{"compound": "transition state of the gas-phase oxidative addition Mo(EtCp)2 + SiH4 → MoH(EtCp)2(SiH3)", "system": "triplet pathway", "method": "ωB97X-D3(BJ)", "breaking silicon–hydrogen bond distance [Å]": 1.60, "Si-H Mayer bond order (breaking bond)": 0.61, "forming Mo–Si bond length [Å]": 2.69, "BO_Mayer(Mo–Si) of the forming bond": 0.53, "forming Mo–H bond length [Å]": 1.99, "BO_Mayer(Mo–H) of the forming bond": 0.32}
{"compound": "first transition state in the aqueous cleavage of the Si-H bond of Si(OH)3-H by HF2⁻ with NH4⁺", "system": "3 further explicit waters, etchant at 1 mol/L, its parts already together, associative path; at this point: Si-F forms", "method": "B3LYP-D4/C-PCM", "Si–H distance to the leaving group [Å]": 1.466, "magnitude of the imaginary vibrational frequency [cm⁻¹]": 151, "forming Si–F bond distance [Å]": 2.259, "entering group–reaction centre–leaving group angle [degrees]": 79}
{"compound": "the transition state of the gas-phase protolysis SiHI2OH + H2O → SiI2(OH)2 + H2", "system": "singlet path", "method": "ωB97X-D3(BJ)", "breaking silicon–hydrogen bond distance [Å]": 1.67, "Si-H Mayer bond order (breaking bond)": 0.57, "breaking hydrogen–oxygen bond distance [Å]": 1.15, "H-O Mayer bond order (breaking bond)": 0.48, "forming Si–O bond length [Å]": 1.80, "BO_Mayer(Si–O) of the forming bond": 0.81}
{"compound": "gas-phase ligand exchange between SiH2(CH3)2 and BH3 to form SiH3CH3 and BH2CH3", "method": "ωB97X-D3(BJ)", "Si–H internuclear separation for the new bond in the first-listed product [Å]": 1.49, "Si–H Mayer bond order in the first product (new bond)": 0.95, "partial atomic charge (Hirshfeld) on Si in product 1 [e]": 0.31, "d(B–C) of the new bond in the second product [Å]": 1.56, "Mayer bond order between the newly bonded B and C atoms in the second product": 1.16, "q(B) (Hirshfeld, second product) [e]": 0.18}
{"compound": "the intermediate in the aqueous oxidation of the Si-H bond of Si(GeH3)3-H (a cluster model of SiGe) by ClO⁻", "system": "3 further explicit waters, etchant at 1 mol/L, multistep oxidation; at this point: adduct", "method": "B3LYP-D4/C-PCM", "Si–H distance to the leaving group [Å]": 1.491, "interatomic distance between Si and O in the new bond [Å]": 1.974, "angle between the newly bound group and the leaving group at the reaction center [degrees]": 88}
{"compound": "first intermediate in the aqueous cleavage of the Si-H bond of SiH(GeH3)2-H (a cluster model of SiGe) by water (helped by NH3)", "system": "3 further explicit waters, etchant at 1 mol/L, associative path; at this point: adduct", "method": "B3LYP-D4/C-PCM", "Si–H distance to the leaving group [Å]": 1.485, "interatomic distance between Si and O in the new bond [Å]": 1.829, "angle between the newly bound group and the leaving group at the reaction center [degrees]": 91}
{"compound": "gas-phase abstraction SiH(N(CH3)2)3 + F → Si(N(CH3)2)3 + HF", "method": "ωB97X-D3(BJ)", "reacting Si-H bond length in reactant 1 [Å]": 1.49, "MBO of the reacting Si–H bond in reactant 1": 0.97, "Si Hirshfeld charge (first reactant) [e]": 0.41}
{"compound": "first transition state in the aqueous oxidation of the Si-H bond of Si(SiH3)2(OH)-H (a cluster model of silicon) by H2O2 with NH3", "system": "3 further explicit waters, etchant at 1 mol/L, its parts already together, multistep oxidation; at this point: Si-O forms and H transfer", "method": "B3LYP-D4/C-PCM", "Si–H distance to the leaving group [Å]": 1.488, "magnitude of the imaginary vibrational frequency [cm⁻¹]": 740, "forming Si–O bond distance [Å]": 2.648, "entering group–reaction centre–leaving group angle [degrees]": 69}